NiAs-type chromium monotelluride, -2% biaxial strain in the (0001) plane by BLYP → magnetic moment per atom 1.99 μB per atom [lab value: unstrained CrTe (hexagonal pyrrhotite structure, P63/mmc): saturation moment per atom 1.2 μB (0 K)]